Calculated properties

According to r2SCAN+rVV10, Ba2ScHfS6 in Fm-3m has an average atomic basin volume of barium from Bader analysis of 27.5 Å^3, an average atomic basin volume of scandium from Bader analysis of 9.4 Å^3, an average atomic basin volume of hafnium from Bader analysis of 11.6 Å^3 and an average atomic basin volume of sulfur from Bader analysis of 28.5 Å^3.